Computed values

Calculations on Zn substituting for In close to the interface between amorphous Al2O3 and bixbyite In2O3(001) (3.9 Å past interface 1 into the bixbyite In2O3) with TASK (remark: one site in one model; the same calculation in HSE06 missed its lab check) yield a thermodynamic charge transition level ε(+1/-1) above the valence-band maximum of bixbyite In2O3 of 0.04 eV.